Within HSEsol, a SnGe3S2Se2(11-20) slab (space group R3m, rhombohedral) (5.9 Å film) is found to have a calculated VBM–CBM gap of 0.8 eV.
In2Se (indium(I) selenide) (space group P63/mmc, hexagonal) was studied in HSE06 hybrid DFT, where its calculated VBM–CBM gap equals 0.0 eV.
a CaMg5As4(11-20) slab (space group P-3m1, trigonal) (8.6 Å film) was studied in HISS, where its calculated VBM–CBM gap equals 1.8 eV.
a Ca2Al3(100) slab (space group Fdd2, orthorhombic) (7.6 Å film) was studied in HSE06 hybrid DFT, where its calculated VBM–CBM gap equals 0.0 eV.
RaNa2SiS4 (space group I-42m) was studied in HSE12s, where its calculated VBM–CBM gap equals 4.1 eV.
The (010) surface of SrAu2SiSe4 (space group I222) (7.7 Å film) was studied in HSE06 hybrid DFT, where its calculated VBM–CBM gap equals 2.5 eV.
SnPb5SeTe5 (space group Pm, monoclinic) was studied in r2SCAN50, where its calculated VBM–CBM gap equals 2.3 eV.
a Ti2CSb(11-20) slab (space group R-3m, rhombohedral) (9.6 Å film) was studied in HSE06 hybrid DFT, where its calculated VBM–CBM gap equals 0.0 eV.
Within MS-B86bl, a Ta5Au(100) slab (space group Cmmm, orthorhombic) (5.1 Å film) is found to have a calculated VBM–CBM gap of 0.0 eV.
LaCoRhPt3 (space group Imma, orthorhombic) was studied in DFT (PBEsol) (remark: not the ground state), where its calculated VBM–CBM gap equals 0.0 eV.
Within HSE06 hybrid DFT, the (110) surface of Pd2AuCu3 (space group P4/mmm) (4.3 Å film) is found to have a calculated VBM–CBM gap of 0.0 eV.
Within HISS, a FeRhCoGa(110) slab (space group F-43m, cubic) (8.2 Å film) is found to have a calculated VBM–CBM gap of 0.0 eV.